compound, case, theory, remark, Arrhenius activation energy for reaction from the adsorbed state (250 °C) [eV], log10(A / s⁻¹) for the reaction from the adsorbed state at 250 °C, log10 of the rate constant from the adsorbed state in s⁻¹ at 250 °C, base-10 logarithm of the reverse rate coefficient in s⁻¹ at 250 °C, log10 of the reactive sticking probability at 250 °C
methylated amorphous SiO2 with 2.8 Si-CH3/nm² and 1.4 OH/nm² (model of SiOCH), "reaction OH* + ethanedithiol → C2H5S2* + H2O (ethanedithiol = 1,2-ethanedithiol), 1.45 nm² cell, gas at 10 Pa", transition-state theory on r2SCAN+rVV10, this method missed its lab check on sticking probabilities; a lower path may exist; one patch of a glass that a learned potential made; the slab may have a lower form; with estimated vibrations, 1.69, 11.8, -4.4, 3.9, -14.2